DFT results

Compound & Case & Theory & Remark & Result \\
\hline
clean monoclinic HfO₂(1̄11) & ordered monolayer of the amine C4H11N (R-NH2 → RNH2*, R = butyl), 4.58 molecules per square nanometre, with 2 in the computational cell & optB88-vdW on rev-vdW-DF2 geometries & this kind of calculation missed its lab check; such changes were mostly too negative & ΔΦ (vacuum level shift, no band bending) -2.67 eV \\
bare Cu(111) surface & ordered monolayer of the carboxylic acid C7HF5O2 (R-COOH → RCOO* + ½ H2, R = pentafluorophenyl), 2.6 molecules per square nanometre, with 1 in the computational cell & r2SCAN+rVV10 on rev-vdW-DF2 geometries & this kind of calculation missed its lab check; such changes were mostly too negative & work-function modification Δϕ due to the coating 0.17 eV \\
bare anatase TiO₂(101) slab & ordered monolayer of the thiol C11H22S (R-SH → RS* + H*, R = undec-10-enyl, H* on a surface anion), 3.45 molecules per square nanometre, with 2 in the computational cell & r2SCAN+rVV10 on rev-vdW-DF2 geometries & this kind of calculation missed its lab check; such changes were mostly too negative; protons moved, so the layer isn't quite the equation's product & ΔΦ (vacuum level shift, no band bending) -1.38 eV \\
bare W(110) surface & ordered monolayer of the thiol C11H24OS (R-SH → RS* + ½ H2, R = 11-hydroxyundecyl), 4.72 molecules per square nanometre, with 1 in the computational cell & optB88-vdW on rev-vdW-DF2 geometries & this kind of calculation missed its lab check; such changes were mostly too negative; noisy by about 0.05 eV & work-function modification Δϕ due to the coating -2.93 eV \\
bare α-Al2O3(0001) & ordered monolayer of the thiol C12H26S (R-SH → RS* + H*, R = dodecyl, H* on a surface anion), 3.41 molecules per nm², 2 per cell & rev-vdW-DF2 & this kind of calculation missed its lab check; such changes were mostly too negative & ΔΦ (vacuum level shift, no band bending) 0.99 eV \\
bare Ag(111) surface & ordered monolayer of the carboxylic acid C5H10O2 (R-COOH → RCOO* + ½ H2, R = butyl), 5.56 molecules per square nanometre, with 2 in the computational cell & rev-vdW-DF2 & this kind of calculation missed its lab check; such changes were mostly too negative & work-function modification Δϕ due to the coating -0.34 eV \\
bare Mo(110) surface & ordered monolayer of the sulfonic acid C12H26O3S (R-SO3H → RSO3* + ½ H2, R = dodecyl), 4.77 molecules per square nanometre, with 1 in the computational cell & r2SCAN+rVV10 on rev-vdW-DF2 geometries & this kind of calculation missed its lab check; such changes were mostly too negative & work-function modification Δϕ due to the coating -3.18 eV \\
clean TiN(100) & ordered monolayer of the sulfonic acid C12H26O3S (R-SO3H → RSO3* + ½ H2, R = dodecyl), 3.2 molecules per square nanometre, with 2 in the computational cell & optB88-vdW on rev-vdW-DF2 geometries & this kind of calculation missed its lab check; such changes were mostly too negative; noisy by about 0.05 eV & work-function modification Δϕ due to the coating 0.97 eV \\
bare Ru(0001) surface & ordered monolayer of the amine C4H11N (R-NH2 → RNH2*, R = butyl), 3.97 molecules per square nanometre, with 1 in the computational cell & rev-vdW-DF2 & this kind of calculation missed its lab check; such changes were mostly too negative & work-function modification Δϕ due to the coating -2.71 eV \\